When a Zn atom (bonded to 4 O; 3.80 Å from the defect) at an O vacancy holding one H (charge -1; as H on metal; the missing O was bonded to 2 In and 1 Ga; nearest metals Zn at 1.7 Å, In at 2.0 Å, In at 2.5 Å, Zn at 3.0 Å and Ga at 3.5 Å) in a-InGaZnO4 (cooling rate 270 K/ps) is calculated with r2SCAN meta-GGA (remark: such values missed their lab check; a learned potential made the glass; it may ionize in a larger cell; metals trap two of the electrons, and in HSE06 such forms are almost never as stable as charge +1), the ⁶⁷Zn C_Q is -12.9 MHz and the asymmetry parameter η of the electric field gradient tensor is 0.57.